Formula & Space group & Case & Theory & WF [eV] \\
\hline
IrLaAs$_{2}$ & - & (11-20)-oriented slab, ca. 10 Å thick, in the ordered crystal's own setting, outermost La sites occupied by Pr & DFT-PBEsol & 3.90 \\
CaNi2SiAs & I4mm & (100) surface, 4.0 Å film & r²SCAN+rVV10 & 4.09 \\
hexagonal In$_{3}$NiLa$_{3}$Ge$_{2}$(10-10) surface & P-62m & 6.5-Å-thick slab & DFT-r2SCAN & 3.06 \\
Mg2Ga & P63/mmc & (10-10) surface, 10.8 Å film & PBEsol+D3(BJ) & 3.89 \\